Simulation summary

glassy Hf2Si2O5N2, reaction Si-N + HCl → Si-Cl + H-N of one molecule with one Si-N bond, typical-bond average, N = 3 by rev-vdW-DF2 on r2SCAN+rVV10 geometries (remark: the same calculation in r2SCAN+rVV10 missed its lab check on reaction energies; a learned potential made the glass; the search is unsure in glasses with a metal; many such bonds gave no path; at some sites the attacked bond doesn't fully break) → energy change on reaction, starting from the free gas and the gas-free glass (negative when favoured) 0.87 eV
bare W(110), W atom (in C4O4W; bonded to 4 C, and to 2 W of the surface) of the adsorbed product of the step W(CO)5* → W(CO)4* + CO* (earlier: W(CO)6 dissociates at its bond to CO), coverage 0.88 per nm² by PBEsol ΔSCF on r2SCAN+rVV10 geometries (remark: its lab check passed, but had no case like this; the product may have lower forms; less sure for a transition metal in a compound) → W 4f7/2 binding energy (referenced to the Fermi level, calibrated to one measured line) 31.15 eV, ΔBE(W 4f7/2) vs. the substrate peak -0.24 eV
amorphous In-Zn oxide (In:Zn = 5:1), O atom (bonded to 4 In; 3.26 Å from the defect) at interstitial H (charge -1; as a hydroxyl; nearest metals In at 2.6 Å, In at 2.8 Å, In at 2.8 Å, In at 2.8 Å and In at 2.8 Å) by LAK on r2SCAN geometries (remark: such values missed their lab check; a learned potential made the glass; it may ionize in a larger cell; metals trap two of the electrons, and in HSE06 such forms are almost never as stable as charge +1; includes a lasting rearrangement of the glass) → ¹⁷O quadrupolar coupling constant C_Q 2.37 MHz
wurtzite gallium mononitride in P6_3mc, Fe–Li defect pair (FeGa–LiGa), charge +1, spin 3, about Cs symmetry, nucleus: Li with 4 N at 1.97 to 2.20 Å, part of the defect, 3.09 Å from the atom with the most spin by HSE (remark: may be spin-contaminated) → l = 1 component of the spin population in the atom's PAW sphere 0.007 electrons